PET-OMat-S (machine-learned potential) gives Al4As3P (space group Pm-3m) a volume of 18 Å^3/atom. DFT-r2SCAN gives MgZn2-type KAu2 a computed energy gap of 0.0 eV. DFT-PBE gives In3GaN4 (space group P-43m) an E_mix (ref. InN and GaN, both F-43m) of 31.06 meV per atom. DFT-PBEsol gives Mg replacing In (Mg(In)) (site 1 of 2) in In2Ga2AlP5 (space group Cm) (1/6 substitution) a computed widest band gap in the vicinity of the Fermi level of 0.808 eV and a computed highest occupied to lowest unoccupied eigenvalue gap of 0.000 eV. DFT-PBE predicts that MgZnO2 (010) (space group Cmmm) (3.9 Å thick film) has a vacuum work function of 4.8 eV. DFT-r2SCAN gives Se replacing S (Se(S)) (site 1 of 5) in Mg2Zn3S5 (space group Cm) (1/15 substitution) a cell parameter a of 6.750 angstrom, a b-axis lattice constant of 3.898 angstrom, a lattice constant c of 16.11 angstrom, an avg. dopant–NN distance (4 neighbors) of 2.480 angstrom and a change in cell volume per atom of 0.989 %. DFT-PBEsol gives Al2CTe (11-20) (space group R3m) (3.6 Å thick film) an IP of 5.1 eV. DFT-PBE gives YScTaNbO8 (space group C2) a mean bond length at the Y site for 8-fold coordination of 2.351 angstrom and a mean bond length at the Sc site for 8-fold coordination of 2.289 angstrom. PET-OMat-S (machine-learned potential) predicts that FeNi3B4 (space group Pm) has a bulk modulus B0 of 263 GPa. PBE+D3(BJ) gives a 2D slab of 6R-TaS2 (space group R3m) (3-layer stack) a mean NN distance of 2.466 angstrom, a thickness excluding van der Waals radii of 14.74 angstrom and an average spacing between adjacent layers of 5.816 angstrom. DFT-PBE predicts that epsilon-Ag3Sn (100) (space group Pmmn) (12.2 Å thick film) has a vacuum work function of 4.4 eV. DFT (LDA) gives GaAlNAs (space group R3m) a mean density of states in a window of roughly ±0.4 eV centred on EF of 0.156 states/eV per atom.